Computed values

calcium hexafluorotitanate in R3̄m was studied in r2SCAN, where its volume equals 12 Å³ per atom.

Within PBEsol, Ir₂W₃Zr₃ in Pmm2 (remark: without LO-TO splitting) is found to have a highest zone-center phonon of 310 cm⁻¹.

C2N2Te3 in Pnma (at 0.5 GPa) was studied in rVV10, where its volume equals 25 Å³ per atom.

C₃₀H₃₂N₂O₂ in P1̄ (P = 4 GPa) was studied in HSE06+D3(BJ) (remark: doubtful: the cell isn't fully relaxed), where its theoretical band gap equals 1.3 eV.

Al₂PAs in P4̄m2 was studied in LAK, where its volume equals 22 Å³ per atom.

Within PBEsol, LaSb₂O₄Cl in P4/mmm is found to have an electron effective mass of 0.27 electron masses.

Within PBEsol, ZrHf₂Ge₂ in P4/mbm (fixed Hf₂VGe₂ cell) is found to have a theoretical band gap of 0.0 eV.

Within PBEsol, Pt₂RhFe₅ in I4/mmm (-1% biaxial strain parallel to (001)) is found to have a magnetic moment of 1.7 μB per atom.

Sb₃S₄ in C2/m was studied in vdW-DF-cx, where its density of states within about 0.2 eV of the Fermi level equals 0.237 states/eV per atom.

Within r2SCAN, SnIn₂ in Fm3̄m (fixed In₂Pb cell) is found to have a theoretical band gap of 0.0 eV.

Within OFR2, In₃MgCo₄ in P4/mmm (remark: doubtful: it includes the strain energy of another functional's geometry) is found to have a formation energy of 0.1 eV per atom.

MgPbSrH₆ in P3m1 (fixed BaSrMgH₆ cell) was studied in HSEsol, where its theoretical band gap equals 2.3 eV.

CsPrCdSe3 in Cmcm (-2% biaxial strain in the (001) plane) was studied in PBEsol, where its theoretical band gap equals 0.0 eV.

Within r2SCAN, In₄CoNi₇ in P6̄m2 is found to have a density of 9.344 g/cm³, a mean distance to the nearest neighbour of 2.513 Å, a lattice constant a of 4.281 Å, a lattice constant c of 10.40 Å and a mean distance from the Co site to its 11 nearest neighbours of 2.675 Å.

In₂Ru in P4/mmm was studied in HSE06, where its theoretical band gap equals 0.0 eV.

Mg3Pb3Cu4In4 in C2/m (C2/m order with 100% unlike pairs) was studied in optPBE-vdW, where its density of states within about 0.4 eV of the Fermi level equals 0.358 states/eV per atom.